[r2SCAN meta-GGA] Ti9Al3C2N in P-3m1, No. 164: density of electronic states g(E) within roughly 0.4 eV on either side of the Fermi level = 0.769 states/eV per atom, E_mix (ref. Ti3AlN and Ti3AlC, both Pm-3m) = -0.589 meV/atom